Computed values

crystal, symmetry, system, method, remark, net magnetic moment [μB/atom], experiment
CrPdO4 (110) surface, I41md, 6.7 Å thick film, r²SCAN, -, 0.1, -
Ni4PtFeMn4 (110) surface, P4/m, 18.8 Å thick film, PBEsol, "doubtful: the cells may differ in a second way, such as a distortion that only some of them made, so their differences needn't come from the stated change", 2.1, -
MoNaF6 (001) surface, Fm-3m, 8.4 Å thick film, SOGGA, -, 0.1, -
Hg2U (10-10) surface, P6/mmm, 8.8 Å thick film, r²SCAN, -, 1.3, -
WTi2S6, P-31m, -, PBEsol, -, 0.1, -
Fe4Rh5Cu, P4/mmm, "(101) surface, 11.7 Å film", HISS, -, 1.9, -
VO2 (110) surface, Cmcm, 14.0 Å thick film, HSEsol, -, 0.3, -
VZr2N3 (010) surface, Immm, 4.5 Å thick film, LDA, -, 0.1, -
VZr3O, Cmcm, -, r²SCAN, -, 0.5, -
Co3Zn, R-3m, "(10-10) surface, 5.1 Å film", r²SCAN, -, 1.4, -
Co5Pd2, C2/m, "(001) surface, 15.1 Å film", PBEsol, -, 1.3, -
NiCo, C2/m, -, r²SCAN, -, 1.3, "Co0.5Ni0.5 (alloy, fcc, Fm-3m): saturation moment per atom 1.173 μB (298 K)"